At the r²SCAN+rVV10 level, a surface N atom (bonded to 3 Si, and to Mg of the adsorbate; 1.6 Å below the adsorbate-free surface's top heavy atom) beside adsorbed MgCp2 (with a ligand detached from its metal) on bare (0001) β-Si3N4 (surface coverage 0.67 nm⁻²) (remark: the surface is metastable, as it has a lower form; partly dissociated, with a bond stretched by over 18%; at best metastable, as a reacted form is lower) shows a shortest bond length N-Si of 1.75 Å, a longest bond length N-Si of 1.77 Å and a bond length N-Mg (to the adsorbate) of 2.27 Å.